Simulation summary

HfTaO$_3$N (P2$_1$, no. 4)
functional: DFT-r2SCAN
electron effective mass m$_e$* at 8° to [101]: 1.1 m_e
effective electron mass in the b direction: 2.1 m_e
electron effective mass m$_e$* at 5° to [10$\bar{1}$]: 2.4 m_e

KMoH$_2$Cl$_8$ (P$\bar{1}$, no. 2)
functional: r2SCAN+U+rVV10
effective electron mass at 3° to the a direction: 1.7 m_e
effective electron mass along a direction 7° from [010]: 5.2 m_e
electron effective mass at 6° from c*: 17 m_e

LiMg$_4$Ru$_2$H$_{13}$ (P6$_3$/mmc, no. 194)
functional: DFT-r2SCAN
m$_n$* parallel to the (001) plane: 0.77 m_e
m$_e$*[001]: 1.1 m_e

MgMnSc$_2$O$_6$ (R$\bar{3}$, no. 148)
functional: r2SCAN+U
m$_n$* parallel to the (001) plane: 9.8 m_e
m$_e$*[001]: 1.9 m_e